Calculated properties

Eu3Pb7 in Cmmm, #65
functional: r²SCAN
volume: 30.3 Å³/atom